DFT results

OFR2 run on Rh6Al2B (space group Fm-3m), Cd substituting for Al, 1 in 8 finished: DOS within ~0.4 eV of E_F = 0.764 states/eV per atom
r2SCAN meta-GGA run on MoPt4Ni3 (space group C2/m) finished: DOS within ~0.4 eV of E_F = 1.056 states/eV per atom, electron spin polarization in an energy window around E_F = -31.01 %, maximum atom-resolved spin moment = 0.975 μB